Simulation summary

Task: estimate the r²SCAN result for YPdP (#11).
Answer: computed E_gap 0.00 eV

Q: What does r2SCAN+rVV10 give for Sr8P5 (C2/m)?
A: The E_f is -1.12 eV atom⁻¹.

Q: What does r²SCAN give for Zr2Ni (#12)?
A: The single-crystal elastic constant C46 is 2.9 GPa.

Q: What does HSE06 give for Fr2PtP2 (Cmcm)?
A: The computed lowest direct bandgap is 1.81 eV, the computed Eg (with SOC) is 1.52 eV and the computed minimum vertical band gap in the presence of SOC is 1.76 eV.

Q: What does r²SCAN give for MgTa5C6 (#12)?
A: The N(EF) is 0.22 per eV per atom.

Q: What does r²SCAN give for La3Ga4Sn2 (#12)?
A: The density of states at the Fermi energy including spin-orbit interaction is 0.34 per eV per atom.

Task: estimate the r²SCAN result for TaRu3 (#139).
Answer: bulk modulus K 295 GPa

Task: estimate the HSE06 result for Sn2Se3 (#9).
Answer: computed E_gap 1.26 eV